## IrNiCuAl3 in P4mm
HSE12 results
lowest zone-centre optic mode frequency (negative when imaginary): 108.1 cm^-1

## LaInSe3 in P21/m
DFT-HSE06 results
electron effective mass m*: 0.74 mₑ

## B7N5P2 in I-4m2
DFT-PBEsol results
V/N: 7.3 Å³/atom

## W2ZnSi3 in P4mm
DFT-HSE06 results
remark: doubtful: it includes the strain energy of another functional's geometry
enthalpy of formation: -0.04 eV/atom